tetragonal Sr3PbSeS3 [P4/nmm] by G0W0 with spin-orbit coupling -> calculated bandgap 1.28 eV
trigonal Sc3P2S [P-3m1] by r²SCAN -> calculated bandgap 0.00 eV